According to HSE06 with spin–orbit coupling, holes in Sn2O3 [R-3] has a maximum PF/τ at 300 K of 3.4 ×10¹⁰ W/(m K² s), a maximum PF/τ at 600 K of 12 ×10¹⁰ W/(m K² s) and a maximum PF/τ at 900 K of 26 ×10¹⁰ W/(m K² s).